Computed values

crystal; case; method; remark; energy as two hydroxyls less that as the whole molecule [eV]
one excess H2O in molecular or dissociated (2 OH) form in a-InGaZnO4 with its density lowered to 5.53 g/cm³; at a site beside a void where it rests at charge 0 as two hydroxyls, with O bonded to Zn at 1.92 Å, In at 2.13 Å, and O bonded to Zn at 1.89 Å, Zn at 1.93 Å; HSE06 hybrid DFT; "a learned potential made the glass; not checked against measurements, and a related check on crystals missed; one site in one model"; -0.29
one added water molecule (whole or as two hydroxyls) in amorphous In-Zn oxide (In:Zn = 1:2); at a site beside a void where it rests at charge 0 as two hydroxyls, with O bonded to Zn at 1.99 Å, In at 2.18 Å, In at 2.36 Å, and O bonded to In at 2.20 Å, In at 2.21 Å, Zn at 2.46 Å; DD-PBE0; "a learned potential made the glass; not checked against measurements, and a related check on crystals missed; one site in one model"; -0.87
one added water molecule (whole or as two hydroxyls) in amorphous Ga-Zn oxide (Ga:Zn = 1:5); at a site beside a void where it rests at charge 0 as two hydroxyls, with O bonded to Ga at 1.90 Å, Zn at 2.01 Å, Zn at 2.10 Å, and O bonded to Zn at 1.95 Å, Zn at 2.06 Å; r2SCAN meta-GGA; "a learned potential made the glass; not checked against measurements, and a related check on crystals missed; one site in one model; includes a lasting rearrangement of the glass"; -0.50
one excess H2O in molecular or dissociated (2 OH) form in a-InGaZnO (In/Ga/Zn = 1/2/1); at a site beside a void where it rests at charge 0 as two hydroxyls, with O bonded to Ga at 1.92 Å, Ga at 2.03 Å, and O bonded to Ga at 1.92 Å, Ga at 2.03 Å; HSE06 hybrid DFT; "a learned potential made the glass; not checked against measurements, and a related check on crystals missed; one site in one model; includes a lasting rearrangement of the glass"; -0.45
one excess H2O in molecular or dissociated (2 OH) form in a-InGaZnO (In/Ga/Zn = 2/3/1); at a site beside a void where it rests at charge 0 as two hydroxyls, with O bonded to In at 2.09 Å, In at 2.21 Å, and O bonded to Zn at 1.94 Å, In at 2.14 Å; r2SCAN meta-GGA; "a learned potential made the glass; not checked against measurements, and a related check on crystals missed; one site in one model"; -0.41
one excess H2O in molecular or dissociated (2 OH) form in a-InGaZnO (In/Ga/Zn = 4/2/3); at a site beside a void where it rests at charge 0 as two hydroxyls, with O bonded to In at 2.19 Å, In at 2.19 Å, Ga at 2.29 Å, and O bonded to In at 2.13 Å, In at 2.16 Å; DD-PBE0; "a learned potential made the glass; not checked against measurements, and a related check on crystals missed; one site in one model"; -0.23
one added water molecule (whole or as two hydroxyls) in amorphous In-Ga oxide (In:Ga = 1:2); at a site beside a void where it rests at charge 0 as two hydroxyls, with O bonded to Ga at 1.84 Å, Ga at 1.94 Å, and O bonded to Ga at 1.93 Å, Ga at 2.01 Å; HISS; "a learned potential made the glass; not checked against measurements, and a related check on crystals missed; one site in one model"; -0.81
one excess H2O in molecular or dissociated (2 OH) form in a-InGaZnO (In/Ga/Zn = 1/4/1); at a site beside a void where it rests at charge 0 as two hydroxyls, with O bonded to Ga at 1.84 Å, Zn at 2.09 Å, and O bonded to In at 2.21 Å, In at 2.26 Å, In at 2.44 Å; HSE06 (relaxed in HSE06); "a learned potential made the glass; not checked against measurements, and a related check on crystals missed; one site in one model"; -0.91
one excess H2O in molecular or dissociated (2 OH) form in a-InGaZnO (In/Ga/Zn = 2/1/2); at a site beside a void where it rests at charge 0 as a whole molecule, with O bonded to Zn at 2.07 Å; HSE06 (relaxed in HSE06); "a learned potential made the glass; not checked against measurements, and a related check on crystals missed; one site in one model; the glass itself moved as HSE06 relaxed it"; -0.01
one added water molecule (whole or as two hydroxyls) in amorphous Ga-Zn oxide (Ga:Zn = 1:1); at a site beside a void where it rests at charge 0 as two hydroxyls, with O bonded to Ga at 2.01 Å, Zn at 2.10 Å, Ga at 2.14 Å, and O bonded to Ga at 2.01 Å, Zn at 2.04 Å; r2SCAN meta-GGA; "a learned potential made the glass; not checked against measurements, and a related check on crystals missed; one site in one model"; -0.26
one added water molecule (whole or as two hydroxyls) in amorphous Ga-Zn oxide (Ga:Zn = 5:1); at a site beside a void where it rests at charge 0 as two hydroxyls, with O bonded to Ga at 1.97 Å, Ga at 2.08 Å, Ga at 2.11 Å, and O bonded to Ga at 1.86 Å, Ga at 2.15 Å; r2SCAN meta-GGA; "a learned potential made the glass; not checked against measurements, and a related check on crystals missed; one site in one model"; -0.17
one excess H2O in molecular or dissociated (2 OH) form in a-InGaZnO (In/Ga/Zn = 1/3/2); at a site beside a void where it rests at charge 0 as two hydroxyls, with O bonded to Ga at 1.91 Å, Zn at 2.05 Å, and O bonded to Zn at 2.03 Å, Zn at 2.06 Å, In at 2.17 Å; HSE06 hybrid DFT; "a learned potential made the glass; not checked against measurements, and a related check on crystals missed; one site in one model; includes a lasting rearrangement of the glass"; -1.33
amorphous In2O3 with one added water molecule (intact or forming two hydroxyl groups); at a site beside a void where it rests at charge 0 as two hydroxyls, with O bonded to In at 2.20 Å, In at 2.23 Å, and O bonded to In at 2.20 Å, In at 2.35 Å, In at 2.42 Å; DD-PBE0; "a learned potential made the glass; not checked against measurements, and a related check on crystals missed; one site in one model"; -0.61
one added water molecule (whole or as two hydroxyls) in amorphous In-Zn oxide (In:Zn = 1:1); at a site beside a void where it rests at charge 0 as two hydroxyls, with O bonded to Zn at 1.96 Å, In at 2.11 Å, and O bonded to In at 2.22 Å, In at 2.23 Å, In at 2.55 Å; r2SCAN meta-GGA; "a learned potential made the glass; not checked against measurements, and a related check on crystals missed; one site in one model"; -0.37
one added water molecule (whole or as two hydroxyls) in amorphous In-Zn oxide (In:Zn = 1:5); at a site beside a void where it rests at charge 0 as two hydroxyls, with O bonded to Zn at 2.05 Å, Zn at 2.06 Å, Zn at 2.21 Å, and O bonded to Zn at 1.95 Å, Zn at 2.01 Å, Zn at 2.05 Å; HISS; "a learned potential made the glass; not checked against measurements, and a related check on crystals missed; one site in one model; includes a lasting rearrangement of the glass"; -0.80
one added water molecule (whole or as two hydroxyls) in amorphous In-Zn oxide (In:Zn = 5:1); at a site beside a void where it rests at charge 0 as two hydroxyls, with O bonded to In at 2.12 Å, In at 2.12 Å, In at 2.19 Å, and O bonded to Zn at 2.13 Å, Zn at 2.15 Å, In at 2.16 Å; HISS; "a learned potential made the glass; not checked against measurements, and a related check on crystals missed; one site in one model"; -0.60